[r2SCAN+U] monoclinic BaMnGaF7 (C2/c): rms displacement along one axis at 0 K (Ba) = 0.040 Å, rms displacement along one axis at 0 K (Mn) = 0.048 Å, rms displacement along one axis at 0 K (Ga) = 0.039 Å, rms displacement along one axis at 0 K (F) = 0.066 Å
[r2SCAN+rVV10] tetragonal CuGaSnSe4 (I-4), at 600 K: lattice thermal conductivity (a) = 2.3 W/(m K), lattice thermal conductivity (b) = 2.3 W/(m K), lattice thermal conductivity (c) = 2.7 W/(m K)
[r²SCAN] orthorhombic Ba3MgGeN4 (Pnna): rms displacement along one axis at 0 K (Ba) = 0.039 Å, rms displacement along one axis at 0 K (Mg) = 0.051 Å, rms displacement along one axis at 0 K (Ge) = 0.037 Å, rms displacement along one axis at 0 K (N) = 0.062 Å
[r²SCAN] D023 MnPd3: mean on site force constant (Mn) = 94 N/m, mean on site force constant (Pd) = 136 N/m
[r2SCAN and r2SCAN+rVV10] tetragonal Ag2InAlTe4 (I-4): refractive indices for light polarised (across c) = 2.924, refractive indices for light polarised (along c) = 2.925
[r2SCAN with spin–orbit coupling] cubic holmium mononitride (Fm-3m), electron transport (remark: The undoped crystal's own electrons and holes change the coefficient by 10 μV/K or more up to 10¹⁸ per cm³ at 600 K and up to 10¹⁹ at 900 K, and the second set's often at heavier doping and lower temperature too. Those values hang on the gap, and on giving electrons and holes the same relaxation time. r2SCAN usually makes a gap too narrow. In the DFT code and without spin-orbit coupling, HSE06 gives these bands a gap of 0.89 eV): Seebeck coefficient at 900 K (doping 1e+18 per cm³) = -161 μV/K, Seebeck coefficient at 900 K (doping 1e+19 per cm³) = -253 μV/K, Seebeck coefficient at 900 K (doping 1e+20 per cm³) = -182 μV/K, Seebeck coefficient at 900 K (doping 1e+21 per cm³) = -61 μV/K
[r2SCAN+U] CoFeCrO4 (Imma): formation energy = -1.85 eV per atom
[r²SCAN] chalcopyrite silver aluminium selenide (I-42d) (remark: signs depend on the cell's orientation): second-harmonic coefficient (d14) = 11.9 pm/V